DFT results

When pyrolusite (MnO2) (transition: Néel) is calculated with r²SCAN+U, the energy of the spin-disordered state relative to the magnetically ordered state is 9 meV per spin, the retention of local moment size upon spin disordering is 101 % and the pressure difference Δp (magnetically disordered minus ordered) is 0.4 GPa.